short-circuited RhAl/PbTiO<sub>3</sub>/RhAl (001) heterostructure with Rh-terminated RhAl and with PbTiO<sub>3</sub> in the tetragonal P4mm phase, 16 cation planes thick, ending in TiO2 below and PbO above, CsCl-type RhAl strained to fit the film, abrupt single-domain model, polarized away from the top interface, at the interface that the polarization points toward / r2SCAN+rVV10 (remark: not checked against measurements; the electrode is strained by up to 7.8%) / distance between the film's outermost cation plane and the first electrode plane 1.92 Å / corrugation of the electrode plane nearest the film 0.01 Å / net charge of the nearer electrode half by Bader partitioning, normalised to interface area -0.54 e/nm² / average Bader charge of the film's outermost O atoms -1.20 e / maximum height of the film's O atoms above its outermost cation plane -0.23 Å
a-InZnO (In:Zn = 1:2), In atom (bonded to 4 O; to 5 O without the defect; 2.69 Å from the defect) at an O vacancy (charge +2; the missing O was bonded to 3 In and 1 Zn; nearest metals In at 2.3 Å, Zn at 2.5 Å, In at 2.7 Å, In at 3.2 Å and In at 3.3 Å) / r²SCAN (remark: not checked against measurements; a learned potential made the glass; without the cell's charged background, about 0.2 eV higher per unit of positive charge; with the core hole its sign may differ) / initial-state contribution to the In 1s binding energy shift from the average over In atoms in the defect-free film 0.05 eV / initial-state ΔBE(In 1s) vs. the same atom without the defect 0.27 eV